Computed values

Compound; Case; Theory; Mean length of the Ga atom's bonds to the host (in the top atomic layer) [Å]; Mean length of the Ga atom's bonds to the host (in the second atomic layer) [Å]; Mean length of the Ga atom's bonds to the host (in the third atomic layer (between the dimer rows)) [Å]; Mean length of the Ga atom's bonds to the host (in the third atomic layer (under a dimer row)) [Å]; Mean length of the Ga atom's bonds to the host (in the fourth atomic layer (between the dimer rows)) [Å]; Mean length of the Ga atom's bonds to the host (in the fourth atomic layer (under a dimer row)) [Å]
H-covered Si(001)-2×1, strained by −3.0% in its plane; neutral Ga atom on Si's site, 2.22 nm² cell; r²SCAN+rVV10; 2.45; 2.39; 2.38; 2.37; 2.38; 2.34